Computed values

| Compound | Space group | Case | Theory | Remark | Result |
|---|---|---|---|---|---|
| Hf4Ti2CN5 | P3m1, No. 156 | - | LDA | - | density of states within about 0.4 eV of the Fermi level 0.308 states/eV per atom |
| CaB2SiO6 | R-3 | - | DD-RSH-CAM | - | theoretical widest gap near the Fermi level 10.20 eV; theoretical gap between filled and empty levels 10.20 eV |
| LuScO2 | R-3m | (11-20) surface, 6.9 Å film | PBEsol | - | surface energy 1.13 J/m² |
| WCo2Ni | P4/mmm, No. 123 | Pd at the Ni position, site fraction 1/8 | optB86b-vdW | doubtful: the average over energy may be far from the value at the Fermi level itself, and can even change the other way | density of states within about 0.4 eV of the Fermi level 0.875 states/eV per atom |